First-principles data

| Crystal | Space group | System | Functional | Remark | Result |
|---|---|---|---|---|---|
| TiRh2Al | P4/mmm | - | PET-OMat-S (machine-learned potential) | - | lowest zone-centre optic mode frequency (negative when imaginary) 125.1 cm-1 |
| V7Ag | Im-3m | - | HSE06 | - | lowest zone-centre optic mode frequency (negative when imaginary) 84.99 cm-1 |
| MoAg₂LiO₃F₃ | R3 | - | PET-OMat-S (machine-learned potential) | - | lowest zone-centre optic mode frequency (negative when imaginary) 66.25 cm-1 |
| ZnCdSi2As4 | I-4 | - | PBEsol+D3 | - | lowest zone-centre optic mode frequency (negative when imaginary) 47.38 cm-1 |
| Al₃As₂Se | P-3m1 | - | SevenNet-l3i5 (machine-learned potential) | - | lowest zone-centre optic mode frequency (negative when imaginary) 58.57 cm-1 |
| ZnHg₂CdS₄ | P3m1 | - | SevenNet-l3i5 (machine-learned potential) | - | lowest zone-centre optic mode frequency (negative when imaginary) 22.46 cm-1 |
| InSbS₂ | R3m | - | rVV10 | - | lowest zone-centre optic mode frequency (negative when imaginary) 43.82 cm-1 |
| SnAg₂SrSe₄ | I-42m | - | PBEsol | - | lowest zone-centre optic mode frequency (negative when imaginary) -35.09 cm-1 |
| Cs4SnO4 | C2/m | - | MACE-MPA-0 (machine-learned potential) | doubtful: it relaxed to a cell whose proportions differ from the given one's by over 8% | lowest zone-centre optic mode frequency (negative when imaginary) -126.4 cm-1 |
| RhCu₂Br₆ | R-3 | - | r2SCAN+D3(BJ) | - | lowest zone-centre optic mode frequency (negative when imaginary) -81.94 cm-1 |
| Y₄AsP₂Se | P2/m | - | PBEsol | - | lowest zone-centre optic mode frequency (negative when imaginary) 102.1 cm-1 |
| AgCu₂Ga | P4/mmm | - | PBEsol | - | lowest zone-centre optic mode frequency (negative when imaginary) 48.11 cm-1 |
| Nb₇Ge | I4/mmm | - | MACE-MPA-0 (machine-learned potential) | - | lowest zone-centre optic mode frequency (negative when imaginary) 90.86 cm-1 |
| ordered CdSe₀.₈Te₀.₂ | I4/mmm | - | PBEsol | - | lowest zone-centre optic mode frequency (negative when imaginary) 28.73 cm-1; R(589 nm) 36.47 %; optical constant n at 589 nm 3.942; absorption index k at 589 nm 0.631; absorption index k at 193 nm 1.764 |
| Na2SeCl2Br4 | I4/m | - | MACE-MPA-0+D3(BJ) (machine-learned potential) | - | lowest zone-centre optic mode frequency (negative when imaginary) -58.28 cm-1 |
| B₃NP₂ | P3m1 | - | PBEsol | - | lowest zone-centre optic mode frequency (negative when imaginary) 199.0 cm-1 |
| Ta₃Pb₄NaO₁₂ | Im-3m | - | PBEsol | - | lowest zone-centre optic mode frequency (negative when imaginary) -215.5 cm-1; ⟨ε_∞⟩ 6.874; orientationally averaged refractive index in the long-wavelength limit 2.622; refractive index difference n_e − n_o 0.000 |
| Ag2ReF6 | P-3m1 | - | SevenNet-0+D3(BJ) (machine-learned potential) | doubtful: it relaxed to a cell whose proportions differ from the given one's by over 8% | lowest zone-centre optic mode frequency (negative when imaginary) -85.01 cm-1 |
| Cs₂N₃Br | P4/mbm | - | PBEsol | - | lowest zone-centre optic mode frequency (negative when imaginary) 40.50 cm-1; ⟨ε_∞⟩ 2.941; orientationally averaged refractive index in the long-wavelength limit 1.715; refractive index difference n_e − n_o -0.109 |
| IFCl₂ | P-1 | - | PET-MAD-S 1.6+D3(BJ) (machine-learned potential) | - | lowest zone-centre optic mode frequency (negative when imaginary) 44.46 cm-1 |
| W₃Zr₂Nb₃ | Immm | - | PBEsol | - | lowest zone-centre optic mode frequency (negative when imaginary) 81.52 cm-1 |
| Cu₄Ag₃Al | Pmm2 | - | PET-OMat-S (machine-learned potential) | - | lowest zone-centre optic mode frequency (negative when imaginary) 73.14 cm-1 |
| C₁₀H₁₂O₈ | P-1 | 4.5 GPa | r2SCAN+D3(BJ) | - | lowest zone-centre optic mode frequency (negative when imaginary) 80.28 cm-1 |
| Mn₂Ir₇ | P-31m | - | PBEsol | not the ground state | lowest zone-centre optic mode frequency (negative when imaginary) 87.26 cm-1 |